Computed values

[PBE] monoclinic BiAu3Cs6 [No. 12]: net magnetization = 0.0 Bohr magnetons per atom
[r²SCAN] tetragonal Al4Ga4Fe4Zr [No. 139]: atomic volume = 14 Å3/atom
[r²SCAN] tetragonal Be2Pd [No. 139], spin polarisation off: atomic volume = 10 Å3/atom
[r²SCAN] cubic AlFe7 [No. 229]: net magnetization = 2.2 Bohr magnetons per atom
[r²SCAN] orthorhombic ZnMnGe [No. 62]: ΔHf = 0.0 eV/atom
[r2SCAN+U] monoclinic U2CoO6 [No. 15] (remark: the magnetic order is undecided): maximum magnetic moment on an individual atom = 2.56 μB, Js = 0.51 T, energy by which FM order is favored over the best competing order = 1 meV per magnetic atom
[r2SCAN+rVV10] Lu2SnTe4 [P2/c]: density = 7.17 g cm⁻³, ΔE vs. competing phases = 61 meV atom⁻¹, cohesive energy = 4.36 eV/atom
[r2SCAN+U] triclinic Cr2O5 [No. 1]: density = 2.64 g cm⁻³, ΔE vs. competing phases = 169 meV atom⁻¹
[HSEsol] Cd2SiTe4 [I-4]: net magnetization = 0.0 Bohr magnetons per atom
[r²SCAN] tetragonal Ga2Tb3 [No. 140]: density = 8.12 g cm⁻³, ΔE vs. competing phases = -17 meV atom⁻¹, electronic density of states at the Fermi level N(EF) = 0.45 per eV per atom
[r2SCAN+U] MnMoO4 [F-43m]: ΔHf = -2.0 eV/atom; vs experiment: MnMoO4 (C2/m): formation enthalpy = -284.8 kcal/mol, or -2.058 eV/atom (298 K, solution calorimetry)
[r²SCAN] trigonal Fe3Ni8S12 [No. 162]: density = 5.01 g cm⁻³, ΔE vs. competing phases = 46 meV atom⁻¹, cohesive energy = 4.23 eV/atom, electronic density of states at the Fermi level N(EF) = 0.35 per eV per atom